Calculated properties

Within G0W0@ωB97X-D3(BJ)//ωB97X-D3(BJ), gaseous BCl(OH)2 (name: chlorodihydroxyborane) (remark: not checked against measurements) is found to have a vertical ionization energy from occupied level 8 (counted from the HOMO, degenerate levels as one) of 20.7 eV, a vertical ionization energy from occupied level 9 (counted from the HOMO, degenerate levels as one) of 25.8 eV, a vertical ionization energy from occupied level 10 (counted from the HOMO, degenerate levels as one) of 32.5 eV and a vertical ionization energy from occupied level 11 (counted from the HOMO, degenerate levels as one) of 33.2 eV.

Within G0W0@ωB97X-D3(BJ)//ωB97X-D3(BJ), gaseous PH2(CF3) (name: (trifluoromethyl)phosphine) (remark: not checked against measurements) is found to have a vertical ionization energy from occupied level 8 (counted from the HOMO, degenerate levels as one) of 20.3 eV, a vertical ionization energy from occupied level 9 (counted from the HOMO, degenerate levels as one) of 22.0 eV, a vertical ionization energy from occupied level 10 (counted from the HOMO, degenerate levels as one) of 24.0 eV, a vertical ionization energy from occupied level 11 (counted from the HOMO, degenerate levels as one) of 38.3 eV and a vertical ionization energy from occupied level 12 (counted from the HOMO, degenerate levels as one) of 40.8 eV.